Calculated properties

LAK on r2SCAN geometries run on MgZnO2 (Pmc21) with Mo on 3.12% of the Zn sites (6.6×10²⁰ cm⁻³), ordered alloy, periodic array of neutral dopants, at the undoped r2SCAN lattice, site symmetry 1, no spin-orbit coupling (remark: not checked against measurements; another form is close in energy, and other methods may prefer it) finished: computed centroid of the second-lowest majority-spin Mo-d-derived gap state relative to E_VBM = 2.56 eV, computed bottom of the second-lowest majority-spin Mo d level in the gap (above the valence band edge) = 2.53 eV, computed top of the second-lowest majority-spin Mo d level in the gap (above the valence band edge) = 2.57 eV, occupancy of the second-lowest-lying majority-spin Mo d gap state = 100 %, share on Mo of the second-lowest majority-spin Mo d level in the gap = 69 %